DFT results

| Compound | Space group | Theory | net magnetization [μB per atom] |
|---|---|---|---|
| La3Cu3Si | C2/m | r²SCAN | 0.06 |
| MnFe3Sb2(PO4)6 | P1 | r2SCAN+U | 0.03 |
| FeGaCl6 | Cm | r2SCAN+U+rVV10 | 0.00 |
| Pb2OsF8 | P-1 | r2SCAN+rVV10 | 0.00 |
| AgNiSe2 | R-3m | r²SCAN | 0.24 |
| OsOBr2 | Immm | r2SCAN+rVV10 | 0.00 |
| RbAgNiF6 | P312 | r2SCAN+U | 0.00 |
| Ag3Sn3Se8 | R-3m | r2SCAN+rVV10 | 0.05 |
| Tl5MnCl8 | Cmmm | r2SCAN+U+rVV10 | 0.00 |
| Ta3V2W | Cmmm | r²SCAN | 0.00 |
| Zr5MnSb3 | P-62m | r²SCAN | 0.00 |
| RbPuSnI6 | P312 | r2SCAN+rVV10 | 0.56 |